| crystal | case | theory | remark | stable charge with the Fermi level at the VBM of Si [e] | stable charge with the Fermi level at the CBM of Si [e] |
|---|---|---|---|---|---|
| missing Si atom close to the Si2N2O/Si(001) heterointerface | 3.5 Å into the Si from interface 2, at a site bonded to 4 Si | HISS | one site in one model; shallow levels aren't counted; a nearby site is lower; a lower state of another sort isn't counted; includes a wider rearrangement of the stack; the carrier is trapped on other atoms nearby; its rebonding leaves an atom further out short of a bond | 1 | -2 |
| missing Si atom close to the SiO2/Si(111) heterointerface | 4.0 Å into the Si from interface 1, at a site bonded to 4 Si | HISS | one site in one model; shallow levels aren't counted; a nearby site is lower; a lower state of another sort isn't counted | 1 | -1 |
| Si-site C complexed with H in the vicinity of the Si(001)–Si3N4 interface | d_int = 3.8 Å (in Si, from interface #1) | TASK | one site in one model; shallow levels aren't counted | 1 | -1 |
| interstitial H near the interface of HfO2/SiO2 on Si(110) | 1.2 Å into the Si from interface 1, the upper (110) face of Si against SiO2, bonded to 1 O at charge +1, bonded to 1 Si at charge -1 | r2SCAN | one site in one model; shallow levels aren't counted; its depth differs with its charge | 1 | -1 |